1. gaseous Pd(OAc), name: (acetato)palladium: G0W0@ωB97X-D3(BJ)//ωB97X-D3(BJ) (remark: not checked against measurements) binding energy of occupied level 1 (counted from the highest, with levels of like energy grouped) 9.2 eV, binding energy of occupied level 2 (counted from the highest, with levels of like energy grouped) 9.2 eV, binding energy of occupied level 3 (counted from the highest, with levels of like energy grouped) 9.6 eV, binding energy of occupied level 4 (counted from the highest, with levels of like energy grouped) 9.8 eV, binding energy of occupied level 5 (counted from the highest, with levels of like energy grouped) 10.0 eV, binding energy of occupied level 6 (counted from the highest, with levels of like energy grouped) 10.2 eV
2. gaseous Ge(vinyl)4, name: tetravinylgermane: G0W0@ωB97X-D3(BJ)//ωB97X-D3(BJ) binding energy of occupied level 1 (counted from the highest, with levels of like energy grouped) 9.9 eV, binding energy of occupied level 2 (counted from the highest, with levels of like energy grouped) 10.1 eV, binding energy of occupied level 3 (counted from the highest, with levels of like energy grouped) 10.9 eV, binding energy of occupied level 4 (counted from the highest, with levels of like energy grouped) 11.1 eV, binding energy of occupied level 5 (counted from the highest, with levels of like energy grouped) 13.3 eV, binding energy of occupied level 6 (counted from the highest, with levels of like energy grouped) 14.0 eV